First-principles data

Within r2SCAN+U, rhombohedral Mo2O3 (molybdenum oxide) (R-3c) is found to have an enthalpy of formation of -1.93 eV/atom.
Nd2SeS2 (Pnma) was studied in HSE06+D3 (remark: 4f levels left out), where its calculated minimum direct energy gap equals 1.08 eV and its calculated SOC-corrected band gap equals 1.01 eV.